DFT results

| Compound | Space group | Case | Theory | Remark | Result |
|---|---|---|---|---|---|
| Ca2Au3Sn2 | C2/m, No. 12 | neutral calcium monovacancy (next to 7 Au, 1 Ca and 6 Sn), 42-atom supercell | r²SCAN | - | density of electronic states g(E) within roughly 0.4 eV on either side of the Fermi level 0.355 states/eV per atom |
| Ba4GeTeIBr | P2/m | - | r²SCAN | - | ΘD (elastic) 160.6 K |
| Pd2AgSn | Fm-3m | (110) surface, 9.0 Å film | HSE12 | doubtful: it includes the strain energy of another functional's geometry | surface formation energy 1.03 J m-2 |
| 1T-TiSe2 | - | yttrium dopant on a titanium site, 1-in-9 replacement | LDA | doubtful: it includes the strain energy of another functional's geometry | ΔE_sub -0.33 eV |